DFT results

| Compound | Space group | System | Method | Remark | Result |
|---|---|---|---|---|---|
| CaSc2Se4 | P2/m, no. 10 | - | DFT (r2SCAN) | - | root mean square displacement (RMSD) of calcium atoms along a single axis at 0 K 5.2 pm; root mean square displacement (RMSD) of calcium atoms along a single axis at room temperature 9.9 pm; root mean square displacement (RMSD) of scandium atoms along a single axis at 0 K 4.7 pm; root mean square displacement (RMSD) of scandium atoms along a single axis at room temperature 9.2 pm; root mean square displacement (RMSD) of selenium atoms along a single axis at 0 K 4.2 pm; root mean square displacement (RMSD) of selenium atoms along a single axis at room temperature 9.1 pm |
| Ba2SnSb2 | Cmc21, no. 36 | absolute temperature 300 K | r2SCAN+rVV10 | - | κL along a 1.6 W/m-K; phonon thermal conductivity along b 0.85 W/m-K; κL,c 0.92 W/m-K |
| CdSbS2Cl | Pnma, no. 62 | - | hybrid DFT (HSE06) | - | ε_inf 6.76; refractive index n 2.60; optical birefringence 0.498; normal-incidence reflectivity from ε∞ 0.197; electronic polarisability 18.8 Å³ per formula unit |
| AgInTeSe | Cc, no. 9 | - | r2SCAN with spin–orbit coupling | The undoped crystal's own electrons and holes change the coefficient by 10 μV/K or more up to 10¹⁸ per cm³ at 600 K and up to 10¹⁹ at 900 K, and the second set's often at heavier doping and lower temperature too. Those values, of which some even have their sign reversed, hang on the gap, and on giving electrons and holes the same relaxation time. r2SCAN usually makes a gap too narrow. HSE06 gives these bands a gap of 0.81 eV | lowest principal conductivity over scattering time at room temperature without doping 0.00048 ×10¹⁸ per Ω m s; lowest principal conductivity over scattering time at 600 K without doping 0.061 ×10¹⁸ per Ω m s; lowest principal conductivity over scattering time at 900 K without doping 0.39 ×10¹⁸ per Ω m s |
| BeGeAsP | Cc, no. 9 | - | DFT (r2SCAN) | - | computed band-gap energy 0.97 eV |
| Ba2SrO3 | Fddd, no. 70 | - | DFT (r2SCAN) | - | phonon free energy Fph(50 K) 33 meV atom⁻¹; phonon free energy Fph(100 K) 29 meV atom⁻¹; phonon free energy Fph(200 K) 10 meV atom⁻¹; phonon free energy Fph(298 K) -20 meV atom⁻¹; phonon free energy Fph(600 K) -153 meV atom⁻¹; phonon free energy Fph(1000 K) -389 meV atom⁻¹ |
| Rb2Hf3OF12 | R-3m | at 300 K | DFT (r2SCAN) | - | median group speed of heat-carrying modes in the direction of poorest heat conduction 1.0 km/s; median relaxation time τ of the heat carriers in the most thermally resistive direction 10 ps |
| monoclinic Pb3(PO4)2 | - | - | r2SCAN+rVV10 | - | √⟨u²⟩ per Cartesian component for Pb at 298 K 0.126 angstrom; √⟨u²⟩ per Cartesian component for P at 298 K 0.095 angstrom; √⟨u²⟩ per Cartesian component for O at 298 K 0.129 angstrom |